- Ti2STe2Se, two-dimensional structure, -0.5% in-plane biaxial strain: DFT (LDA) theoretical band gap 0.00 eV
- HgZnS2 [P3m1], (10-10) in-plane biaxial strain of +0.5%: PW91 theoretical band gap 0.42 eV
- ScInN2 [R-3m], -0.75% uniaxial strain parallel to [0001]: GLLB-SC theoretical band gap 3.33 eV
- La3In4Cl [I4/mcm]: DFT-PBEsol theoretical band gap 0.00 eV
- cubic K3Bi: HSE06@PBE theoretical band gap 0.79 eV
- WMoTe4 [P-6m2]: PBE0 theoretical band gap 1.88 eV
- cubic perovskite KPbBr3: DFT-r2SCAN theoretical band gap 2.01 eV
- Mg5S4Te [I-4m2]: DFT-PBEsol theoretical band gap 1.59 eV